Within GGA-PBEsol, CaCu5-type lanthanum pentanickel (-0.8% biaxial strain in the (0001) plane) is found to have a strain normal to the (0001) plane of 0.559 %.

MoHf<sub>3</sub>C<sub>4</sub> [R-3m, rhombohedral] (+2.25% biaxial strain in the (0001) plane) was studied in GGA-PBEsol, where its strain normal to the (0001) plane equals -1.423 %.

lanthanum silver oxysulfide [P3m1, trigonal] (-0.8% biaxial strain in the (0001) plane) was studied in GGA-PBE, where its strain normal to the (0001) plane equals 0.247 %.

GeBiGaTe<sub>4</sub> [R3m, rhombohedral] (+2% biaxial strain in the (0001) plane) was studied in rev-vdW-DF2, where its strain normal to the (0001) plane equals -2.509 %.

AlGaN<sub>2</sub> [P3m1, trigonal] (-0.5% biaxial strain in the (0001) plane) was studied in GGA-PBE, where its strain normal to the (0001) plane equals 0.237 %.

Within GGA-PBE, α-trisilicon tetranitride (+1% biaxial strain in the (0001) plane) is found to have a strain normal to the (0001) plane of -0.525 %.

Within rev-vdW-DF2, PbGe<sub>2</sub>SnTe<sub>5</sub> [P3m1, trigonal] (+2% biaxial strain in the (0001) plane) is found to have a strain normal to the (0001) plane of -2.566 %.

Within rev-vdW-DF2, TiWSe<sub>2</sub>Te<sub>2</sub> [P-6m2, hexagonal] (+1.5% biaxial strain in the (0001) plane) is found to have a strain normal to the (0001) plane of -0.947 %.

Within GGA-PBEsol, Y3AlO6 [R3] (+0.8% biaxial strain in the (0001) plane) is found to have a strain normal to the (0001) plane of -0.843 %.

Ga<sub>2</sub>PSb [P3m1, trigonal] (+1% biaxial strain in the (0001) plane) was studied in GGA-PBE, where its strain normal to the (0001) plane equals -0.342 %.

Within GGA-PBEsol, SnGe<sub>3</sub>Si<sub>8</sub> [P3m1, trigonal] (+1.2% biaxial strain in the (0001) plane) is found to have a strain normal to the (0001) plane of -0.478 %.

Within GGA-PBEsol, ZnMgNF [P-6m2, hexagonal] (-1% biaxial strain in the (0001) plane) is found to have a strain normal to the (0001) plane of 0.539 %.

Within GGA-PBE, GdH<sub>3</sub>O<sub>3</sub> [P6<sub>3</sub>/m, hexagonal] (+0.5% biaxial strain in the (0001) plane) is found to have a strain normal to the (0001) plane of -0.335 %.

RuFe3Si4 [R3] (+1% biaxial strain in the (0001) plane) was studied in GGA-PBEsol, where its strain normal to the (0001) plane equals -0.603 %.

Within PBE+D3(BJ), BiSbS2 [P3m1] (+1.2% biaxial strain in the (0001) plane) is found to have a strain normal to the (0001) plane of -1.450 %.

NiPd [R-3m, rhombohedral] (+0.75% biaxial strain in the (0001) plane) was studied in GGA-PBE, where its strain normal to the (0001) plane equals -0.547 %.